{"compound": "triclinic WTe3O12", "space_group": "P-1, No. 2", "method": "r²SCAN+rVV10", "mass per unit volume [g cm⁻³]": 6.81, "decomposition energy (negative if stable) [meV per atom]": 10, "cohesive energy per atom [eV atom⁻¹]": 4.46}
{"compound": "film of BaSe(100) on CsPbF3(100)", "method": "r²SCAN+rVV10", "separation work [J/m²]": 0.659, "minimum atom–atom distance between film and substrate [Å]": 2.70, "interface dipole (ID) [eV]": 1.63}
{"compound": "antiperovskite Ti3AlN", "method": "r²SCAN", "E_form [eV atom⁻¹]": -1.03}
{"compound": "half-Heusler TiFeSb", "system": "partner: sapphire(0001)", "method": "a learned potential, on a structure that it relaxed and DFT didn't", "W_ad on sapphire(0001) (relaxed and evaluated with an ML potential, no DFT relaxation) [J/m²]": 2.54, "W_adh/(2γ_film) on α-Al₂O₃(0001) from an ML potential at its own relaxed geometry without DFT relaxation": 0.69}
{"compound": "AlAs(110)/Sr3GeO(100) stack", "method": "r²SCAN+rVV10 with HSE06 band edges", "hole barrier from AlAs into Sr3GeO [eV]": -1.56, "electron barrier from Sr3GeO into AlAs [eV]": -0.237}
{"compound": "Fm-3m Ar(110) on I4/mmm RbAgO(100), fit 4", "method": "r²SCAN+rVV10 with HSE06 band edges", "hole barrier from Ar into RbAgO [eV]": -6.93, "electron barrier from RbAgO into Ar [eV]": 0.600}
{"compound": "film of Ru5Si3(010) on SnF4(001), coincidence cell 2", "method": "r²SCAN+rVV10", "remark": "this method failed a lab check: work of separation", "separation work [J/m²]": 0.614}
{"compound": "hexagonal Y3NiIr2Al3", "space_group": "P-62m, No. 189", "method": "r²SCAN", "E_form [eV atom⁻¹]": -0.84}
{"compound": "SrO2(001)/tetragonal BaTiO3(100) stack", "method": "r²SCAN+rVV10 with HSE06 band edges", "hole barrier from SrO2 into BaTiO3 [eV]": 0.708, "electron barrier from BaTiO3 into SrO2 [eV]": 2.13}
{"compound": "film of YTaO4(001) on Y2MoO6(100)", "method": "r²SCAN+rVV10", "separation work [J/m²]": 1.95, "minimum atom–atom distance between film and substrate [Å]": 2.20, "interface dipole (ID) [eV]": 0.556}
{"compound": "Ccce AuSn4(010) on P63mc CdS(10-10)", "method": "r²SCAN+rVV10", "minimum atom–atom distance between film and substrate [Å]": 2.62, "interface dipole (ID) [eV]": -0.537}
{"compound": "ZrSiSe/ML WSe2 junction", "method": "r²SCAN+rVV10", "unrelaxed W_sep [J/m²]": 0.291, "equilibrium interlayer distance d_eq [Å]": 3.45, "work function Φ of the contact [eV]": 4.96, "sheet-induced vacuum level shift [eV]": 0.00608}